Computed values

La3Rh2Au4 in C2/m, #12 was studied in r²SCAN, where its absorptive part of the interband relative permittivity at 0.5 eV equals 47, its absorptive part of the interband relative permittivity at 0.75 eV equals 41, its absorptive part of the interband relative permittivity at 1 eV equals 27, its absorptive part of the interband relative permittivity at 1.25 eV equals 26, its absorptive part of the interband relative permittivity at 1.5 eV equals 23 and its absorptive part of the interband relative permittivity at 2 eV equals 18.
Mg4RuIrSn2 in P-6m2 was studied in r²SCAN, where its absorptive part of the interband relative permittivity at 0.5 eV equals 28, its absorptive part of the interband relative permittivity at 0.75 eV equals 27, its absorptive part of the interband relative permittivity at 1 eV equals 19, its absorptive part of the interband relative permittivity at 1.25 eV equals 17, its absorptive part of the interband relative permittivity at 1.5 eV equals 12 and its absorptive part of the interband relative permittivity at 2 eV equals 12.
Sr8Cu3In4N5 in Immm, #71 was studied in r²SCAN, where its absorptive part of the interband relative permittivity at 0.5 eV equals 2.1, its absorptive part of the interband relative permittivity at 0.75 eV equals 1.2, its absorptive part of the interband relative permittivity at 1 eV equals 2.0, its absorptive part of the interband relative permittivity at 1.25 eV equals 3.8, its absorptive part of the interband relative permittivity at 1.5 eV equals 15 and its absorptive part of the interband relative permittivity at 2 eV equals 12.
MgAg3Sn2 in Cmcm was studied in r²SCAN, where its absorptive part of the interband relative permittivity at 3 eV equals 8.5 and its absorptive part of the interband relative permittivity at 5 eV equals 3.2.